DFT results

r2SCAN ΔSCF run on low-density a-InGaZnO4 model with ρ = 5.24 g·cm⁻³, O atom (neighbours Ga at 1.83 Å (which has 4 O), Zn at 1.88 Å (3 O), Zn at 1.90 Å (3 O); 3.32 Å from the defect) at an O vacancy holding one H (charge +1; as H on metal; the missing O was bonded to 1 In and 2 Zn; nearest metals Zn at 1.8 Å, In at 2.2 Å, Zn at 2.9 Å, Ga at 3.1 Å and Ga at 3.2 Å) (remark: not checked against measurements; a learned potential made the glass; without the cell's charged background, about 0.2 eV higher per unit of positive charge) finished: O 1s core-level shift (CLS) from the mean O binding energy in the pristine film = 0.93 eV